Computed values

| compound | symmetry | system | method | remark | result |
|---|---|---|---|---|---|
| Cd-substituted InP (F-43m, In-site dopant fraction 6.25%, dopant concentration 1.2×10²¹ cm⁻³) | - | neutral dopants in a periodic supercell, lattice constants fixed at the undoped r2SCAN+rVV10 values, without SOC | HSE06 on r²SCAN geometries | not checked against measurements | band velocity relative to the undoped band's (corrected for the array's band folding, at the Fermi surface) 1; spectral weight kept by the unfolded band (at the Fermi surface) 87 %; share of the band on Cd (at the Fermi surface) 4.3 %; share of the band on the replaced atom before doping (at the Fermi surface) 1.6 % |
| Pt3O4 | Pm-3n | r2SCAN structure | r²SCAN | - | mean Fermi velocity 3.83 ×10⁵ m/s |
| orthorhombic scandium nickel carbide (Sc3NiC4) | Immm, no. 71 | relaxed using the r2SCAN functional, a the shortest axis and c the longest | LAK + Boltzmann transport with a constant mean free path | not checked against measurements | transverse orbital magnetoresistance Δρ/ρ (averaged over three axes, with field times mean free path at 100 T nm) 1.7 %; transverse orbital magnetoresistance Δρ/ρ (averaged over three axes, with field times mean free path at 1000 T nm) 70 %; longitudinal orbital magnetoresistance Δρ/ρ (averaged over three axes, with field times mean free path at 100 T nm) 0.36 %; longitudinal orbital magnetoresistance Δρ/ρ (averaged over three axes, with field times mean free path at 1000 T nm) 8.6 % |
| Al/Ru-terminated RuAl(110) with one Al atom 4.2 Å below the surface replaced by As | - | - | RPBE on rescaled rev-vdW-DF2 geometries | the same calculation in rev-vdW-DF2 missed its lab check on pure metals | substitution energy (As taken from gaseous AsH3 minus 3/2 H2, Al returned to solid Al) 0.30 eV |